Computed values

We ran HSE06 on substitutional Ta on the Si site (TaSi) in β-silicon nitride (charge 0, spin 1/2, about Cs symmetry) and found that its integrated spin density summed over all N sites is 0.24 electrons, its integrated spin density summed over all Si sites is 0.14 electrons and its integrated spin density summed over all Ta sites is 0.62 electrons.